Formula & Case & Theory & Remark & Reaction energy (from the free gas and the empty glass, negative if favourable) [eV] \\
\hline
amorphous Si$_{36}$O$_{75}$H$_{6}$ cell representing SiO$_{2}$ with one OH per six silicon atoms & reaction Si-O + H2S → Si-SH + H-O of one molecule with one Si-O bond, at a typical Si–O–Si linkage of 150°, breaking bond 1.61 Å, target Si bonded to 4 O, leaving O to 2 Si & PBE0-D3(BJ) on r²SCAN+rVV10 geometries & the same calculation in r2SCAN+rVV10 missed its lab check on reaction energies; the glass is a bond-switching model & 1.58 \\